{"formula": "amorphous In-Zn oxide (In:Zn = 5:1)", "case": "metal with a share of the trapped electrons at an O vacancy (charge 0)", "xc": "r²SCAN", "remark": "such values missed their lab check, which had only other elements; a learned potential made the glass; most sites may ionize in a larger cell; some sites aren't minima in HSE06; some sites include a lasting rearrangement of the glass", "site-averaged magnitude of C_Q for ¹¹⁵In coordinated to 5 O (7 sites) [MHz]": 219}
{"formula": "amorphous ternary oxide containing indium and gallium in a mole ratio of 2 to 1", "case": "nearest metal to an H on metal at an O vacancy holding two H (charge 0)", "xc": "LAK on r2SCAN geometries", "remark": "such values missed their lab check, which had only other elements; a learned potential made the glass; some sites aren't minima in HSE06; some sites include a lasting rearrangement of the glass", "absolute value of C_Q(¹¹⁵In), averaged over 7 In-occupied sites [MHz]": 189, "lower end of the range of ¹¹⁵In C_Q magnitudes at 7 indium sites [MHz]": 111, "magnitude of the ¹¹⁵In NQCC C_Q, highest of 7 In-occupied sites [MHz]": 416, "spread (1 s.d.) in the absolute value of the nuclear quadrupole coupling constant C_Q of ¹¹⁵In among 7 sites where the atom is indium [MHz]": 105, "mean abs(C_Q) of ¹¹⁵In over 3 sites coordinated by 4 O and 1 H [MHz]": 242, "mean abs(C_Q) of ¹¹⁵In over 4 sites coordinated by 5 O and 1 H [MHz]": 150}